Simulation summary

We ran DFT-r2SCAN on Ni2Fe3B4 [Immm, no. 71] and found that its crystal density is 6.94 g/cm3, its energy relative to competing phases is 82 meV per atom, its cohesive energy is 5.53 eV per atom and its electronic density of states at the Fermi level N(EF) is 0.51 per eV per atom.
When InLa3O6 [Cmc21, no. 36] is calculated with DFT-r2SCAN, the hydrostatic piezoelectric charge coefficient is 0.5 pC/N, the minimum principal piezoelectric strain coefficient for a field along the polar axis is -1.0 pC/N, the highest piezoelectric charge constant in shear is 9.8 pC/N and the max. thickness-shear k² is 2.3 %.